DFT results

[r2SCAN] Hf2ZrNi (space group Pnma), (001) surface, 8.6 Å film: surface energy = 2.1 J/m²
[SevenNet-l3i5 (machine-learned potential)] NaBH₃ (space group P-1), neutral Bᵢ, 60 atoms per supercell, pure elements as reference: defect formation energy = 1.4 eV
[r2SCAN] (10-10) Hf₆Si₂P surface (space group P-62m), film thickness 6.2 Å: theoretical band gap = 0.0 eV
[HSEsol] Gd2CuO4 (space group I4/mmm), (100) surface, 3.9 Å film: largest spin moment on one atom = 6.799 μB
[PET-MAD-S 1.6 (machine-learned potential)] (010) Pb₄SSeTe₂ surface (space group C2/m), film thickness 6.6 Å: surface energy = 0.5 J/m²
[HSE06] CdHg₄S₂Se₃ (space group Imm2): theoretical smallest direct gap = 0.326 eV
[r2SCAN] Pt4Ni5 (space group I4/mmm), (100) surface, 3.9 Å film: surface energy = 2.3 J/m²
[PBEsol] BaPtZn₃ (space group Cmc2₁): density of states within about 0.2 eV of the Fermi level = 0.559 states/eV per atom
[LDA] TiMoN (space group P4/nmm), W_Mo, site fraction 1/8: density of states within about 0.4 eV of the Fermi level = 0.581 states/eV per atom
[PET-MAD-S 1.6 (machine-learned potential)] VMo (space group Pm-3m): shear modulus (Hill average) = 64.37 GPa, Young's modulus (Hill average) = 171.5 GPa, elastic constant C11 = 294.7 GPa, elastic constant C12 = 107.7 GPa, elastic constant C44 = 49.93 GPa, Poisson's ratio (Hill average) = 0.332
[vdW-DF2] Ca2CdBi2 (space group Cmc21), (100) surface, 4.7 Å film: theoretical band gap = 0.4 eV
[PBEsol] HfSi, (001) film, about 8 Å thick, with Zr for the outermost Hf: work function = 3.9 eV